{"compound": "cyclo[CH(O)CH₂CH₂CHCHCH]* → cyclo[CCH(O)CH₂CH₂CHCH]* + H* on Ru(10-11)", "method": "rev-vdW-DF2", "remark": "this method missed its lab check", "energy barrier for the surface reaction from the adsorbed initial state [eV]": 0.32}
{"compound": "NH₃* dissociation to NH₂* + H* on (CH₃)₃CN/Mo(110) with 2.9 (CH₃)₃CN species/nm²", "system": "1.75 nm² surface supercell", "method": "rev-vdW-DF2", "remark": "this method missed its lab check on clean surfaces' barriers", "energy barrier for the surface reaction from the adsorbed initial state [eV]": 0.65, "transition-state energy relative to the separately adsorbed products [eV]": 1.66}
{"compound": "the reaction cyclo[C(CH3)(O)CHCHCHCH]* → (MeCp)* + O* on Ir(111)", "method": "rev-vdW-DF2", "remark": "this method missed its lab check", "energy barrier for the surface reaction from the adsorbed initial state [eV]": 0.90}
{"compound": "CHC(CF₃)O(ads) → CC(CF₃)O(ads) + H(ads) on the Rh(111) surface", "method": "optB88-vdW//rev-vdW-DF2", "remark": "the same calculation in rev-vdW-DF2 missed its lab check", "energy barrier for the surface reaction from the adsorbed initial state [eV]": 0.59}